Calculated properties

Formula & Case & Method & Remark & Result \\
\hline
bare (001) surface of C54-TiSi2 & Si atom (bonded to 2 Si and 2 Ti of the surface) of reacted SiCl2 (split into Si (on Si and Ti) and 2 × Cl (on Ti)), coverage 0.64 per nm² & r2SCAN+rVV10 & the thin slab distorts; the surface is metastable, as it has a lower form; other products may be lower & bond length Si-Si (to the surface) 2.30 Å; shortest bond length Si-Ti (to the surface) 2.83 Å; longest bond length Si-Ti (to the surface) 2.87 Å; height above the adsorbate-free surface's top heavy atom 1.7 Å \\
clean p(2×2)-reconstructed Si0.5Ge0.5(100) surface with asymmetric dimers & surface Si atom (bonded to Si and 2 Ge, and to N of the adsorbate; 0.6 Å below the adsorbate-free surface's top heavy atom) beside intact adsorbed Hf(NMe2)4, coverage 0.82 per nm² & r2SCAN+rVV10 & one random arrangement of the alloy; a bond of the surface opens & bond length Si-Si 2.34 Å; shortest bond length Si-Ge 2.41 Å; longest bond length Si-Ge 2.46 Å; bond length Si-N (to the adsorbate) 1.86 Å \\